Within r2SCAN ΔSCF on r2SCAN+rVV10 geometries, a surface Hf atom (bonded to 3 O and 4 F, and to N of the adsorbate; 2.7 Å below the adsorbate-free surface's top heavy atom) beside intact adsorbed aniline on amorphous HfO2 with 6.7 F per nm² (coverage 0.84 per nm²) (remark: its lab check passed, but had no case like this; one small patch, and a learned potential made the glass; the surface is metastable, as it has a lower form; its calibration, in a metal, may not carry over; less sure for a transition metal in a compound) is found to have a core-level Hf 4f7/2 binding energy (from the vacuum level of the adsorbate-free surface, calibrated to one measured line) of 22.65 eV.